Within r2SCAN, YbRu2P2 (I4/mmm) is found to have an average Bader volume of Yb of 14.6 Å^3, an average Bader volume of Ru of 16.1 Å^3 and an average Bader volume of P of 15.5 Å^3.
Nb3Mn3C (I41md) was studied in r2SCAN, where its average Bader volume of Nb equals 15.0 Å^3, its average Bader volume of Mn equals 14.5 Å^3 and its average Bader volume of C equals 11.5 Å^3.
Within r2SCAN, SmNi2Sb2 (P4/nmm) is found to have an average Bader volume of Sm of 19.4 Å^3, an average Bader volume of Ni of 15.1 Å^3 and an average Bader volume of Sb of 23.8 Å^3.
C5H4N2O7U (P21/c) was studied in r²SCAN+rVV10, where its average Bader volume of U equals 14.9 Å^3, its average Bader volume of C equals 7.3 Å^3, its average Bader volume of O equals 16.0 Å^3, its average Bader volume of N equals 12.6 Å^3 and its average Bader volume of H equals 2.6 Å^3.
LaIr2Zn4 (P42/mnm) was studied in r2SCAN, where its average Bader volume of La equals 20.2 Å^3, its average Bader volume of Ir equals 23.4 Å^3 and its average Bader volume of Zn equals 13.3 Å^3.
Within r2SCAN, YRu2RhC (P4/mmm) is found to have an average Bader volume of Y of 12.9 Å^3, an average Bader volume of Ru of 16.7 Å^3, an average Bader volume of Rh of 16.7 Å^3 and an average Bader volume of C of 7.9 Å^3.
Within r2SCAN, TiPd4Au2 (C2/m) is found to have an average Bader volume of Ti of 9.7 Å^3, an average Bader volume of Pd of 16.1 Å^3 and an average Bader volume of Au of 17.7 Å^3.
Within r²SCAN+U, Y2NiGeO6 (P21/c) is found to have an average Bader volume of Y of 11.9 Å^3, an average Bader volume of Ni of 8.6 Å^3, an average Bader volume of Ge of 6.0 Å^3 and an average Bader volume of O of 11.8 Å^3.